Simulation summary

When I6 In1 Na2 Sc1 (R3) is calculated with r²SCAN+rVV10, the magnitude of the In quadrupole coupling constant is 5.15 MHz and the maximum indium nuclear quadrupole resonance (NQR) frequency is 0.858 MHz.

When LaGaAl3 (I4mm) is calculated with r2SCAN, the average La Bader charge is 1.34 e, the average Ga Bader charge is -1.99 e and the average Al Bader charge is 0.21 e.

We ran r2SCAN on Ag3 Au3 Zn10 (P-62m) and found that its Ag 4d PDOS at EF (states/eV/Ag atom) is 0.023, its Au 5d PDOS at EF (states/eV/Au atom) is 0.032 and its Zn 3d PDOS at EF (states/eV/Zn atom) is 0.004.

When Ag3 Au1 La3 (Imm2) is calculated with r2SCAN, the average La Bader charge is 1.33 e, the average Ag Bader charge is -0.94 e and the average Au Bader charge is -1.19 e.

When platinum monosulfide (P4_2/m) is calculated with r2SCAN, the hole eff. mass (ab plane) is 0.70 m_0 and the hole mass parallel to the c-axis is 6.4 m_0.

When Ba2 Bi1 Nd1 O6 (C2/m) is calculated with r2SCAN, the K/μ is 2.40, the speed of sound (longitudinal) is 5.10 km/s, the speed of sound (transverse waves) is 2.64 km/s, the Debye sound velocity vD is 2.95 km/s, the θD is 344 K and the minimum lattice thermal conductivity κ_min is 0.88 W/m·K.

We ran r2SCAN on Ge1 Hf2 Sb3 (P-4m2) and found that its elastic constant C11 is 163 GPa, its elastic constant C12 is 80.2 GPa, its elastic constant C13 is 51.3 GPa, its elastic constant C33 is 206 GPa, its elastic constant C44 is 31.8 GPa and its elastic constant C66 is 93.8 GPa.

We ran r²SCAN+U on Bi1 Mn1 O6 Sb1 (P4_2nm) and found that its magnetic moment per atom is 0.00 Bohr magnetons per atom.

We ran r2SCAN on Rh2IrGa4 (Cmmm) and found that its formation energy from the elements is -0.57 eV per atom.

When CoSeO3·2H2O (P2_1/c) is calculated with r²SCAN+U, the hole effective mass along the b axis is 13 m_0, the hole eff. mass (17° from a) is 15 m_0 and the hole effective mass at 17 degrees from the direction perpendicular to the ab plane is 42 m_0.

When Ba2PrSbO6 (Fm-3m) is calculated with r2SCAN, the K/μ is 2.09, the speed of sound (longitudinal) is 5.82 km/s, the speed of sound (transverse waves) is 3.15 km/s, the Debye sound velocity vD is 3.52 km/s, the θD is 414 K and the minimum lattice thermal conductivity κ_min is 1.1 W/m·K.

We ran r²SCAN+rVV10 on Cl2 Pd1 Te1 (P-1) and found that its average Pd Bader charge is 0.16 e, its average Te Bader charge is 0.79 e and its average Cl Bader charge is -0.47 e.

We ran r²SCAN+rVV10 on Ce1 Cu2 K2 Se4 (C2/m) and found that its centre of gravity of the occupied Cu 3d states with respect to the top of the valence band is -2.08 eV, its Se 4p electron count per atom (filled states) is 4.8 and its centre of gravity of the occupied Se 4p states with respect to the top of the valence band is -2.88 eV.

When Cl1 Np1 O2 (P2_1/m) is calculated with r²SCAN+rVV10, the magnetic moment per atom is 0.00 Bohr magnetons per atom.

When Lu2MgS4 thiospinel is calculated with r²SCAN shifted to the HSE06 gap, the refractive index in the long-wavelength limit is 2.26, the high-frequency dielectric constant is 5.12, the index of refraction at 589 nm is 2.37, the Abbe number is 17, the photon energy at which the direct absorption coefficient reaches 1 μm⁻¹ is 3.70 eV and the calculated absorption onset energy minus bandgap is 0.82 eV.

When La1 P1 Pt3 (antiperovskite-based tetragonal, P4/nmm) is measured, the band gap is 0 eV (a metal, no gap). We ran r2SCAN on La1 P1 Pt3 (P4mm) and found that its calculated E_gap is 0.00 eV.

We ran r2SCAN on C2 Cl5 Pu4 (Immm) and found that its μ0M is 0.51 T and its Fermi-level spin polarization is 85 %.

When LiCuCrF6 (C2/c) is calculated with HSE06, the largest absolute integrated magnetization in any Cr atomic sphere is 2.39 μ_B and the largest absolute integrated magnetization in any Cu atomic sphere is 0.84 μ_B.

We ran r2SCAN on K1 Rb1 S4 Sc2 (P-6m2) and found that its volume is 23.7 A^3/atom.

We ran r2SCAN on Au4 Mg2 Ni1 (I4/mmm) and found that its L* value is 87, its CIELAB a* is -2, its yellowness (b*) is 0.00 and its metric chroma C*ab is 2.

We ran r2SCAN on N4 W1 Zn3 (I-42m) and found that its density of states effective mass for electrons is 1.4 m_0, its CB effective density of states at 300 K is 4.2e+19 cm⁻³, its energy offset of the second conduction band from the first is 0.01 eV, its hole effective mass is 1.4 m_0, its hole density-of-states effective mass is 4.9 m_0 and its effective density of states at the valence band edge at 300 K is 2.7e+20 cm⁻³.

We ran r2SCAN on Au8 Ca1 In3 (R3m) and found that its average QTAIM atomic volume of Ca is 13.6 Å3, its average QTAIM atomic volume of Au is 21.0 Å3 and its average QTAIM atomic volume of In is 21.3 Å3.

We ran r²SCAN+rVV10 shifted to the HSE06 gap on C32H30N2O8 (P1) and found that its refractive index in the long-wavelength limit is 1.75, its high-frequency dielectric constant is 3.06, its index of refraction at 589 nm is 1.80, its birefringence Δn at long wavelengths is 0.214, its Δn at 589 nm is 0.257 and its Abbe number is 17.

When Ce3V2N6 (I4/mmm) is calculated with HSE06, the largest absolute integrated magnetization in any Ce atomic sphere is 0.88 μ_B.